TiNbCN in P4/mmm, tetragonal, (1 1 0)-oriented surface, 4.3 Å film
functional: PBE
theoretical electronic band gap: 0.00 eV